With PBEsol, we obtain for AuAlTe2 (I-42d, no. 122) a heat of formation of -0.2 eV per atom. Calculations on TaNi3 (P63/mmc, no. 194) with TASK yield a density of electronic states g(E) within roughly 0.2 eV on either side of the Fermi level of 0.469 states/eV per atom. Calculations on a Cd-for-Al substitution in TiPtAl (P63/mmc, no. 194) (1 in 12) with PBEsol yield a density of electronic states g(E) within roughly 0.4 eV on either side of the Fermi level of 0.696 states/eV per atom. Calculations on VCo2NiSi5 (Imm2, no. 44) with r2SCAN yield a length of lattice vector a of 3.753 Å, a lattice constant b of 3.761 Å, a c of 16.37 Å, a density of 5.287 g cm⁻³, a mean distance to the closest neighbouring atom of 2.299 Å and a shortest interatomic distance of 2.279 Å.